First-principles data

crystal; symmetry; case; method; remark; density of electronic states g(E) within roughly 0.2 eV on either side of the Fermi level [states/eV per atom]
Bi2Nb3Ti3; R32; -; r2SCAN meta-GGA; -; 1.219
Si3C2Ge; I-4m2; (100) surface, 4.9 Å film; PBE+D3(BJ); doubtful; 0.347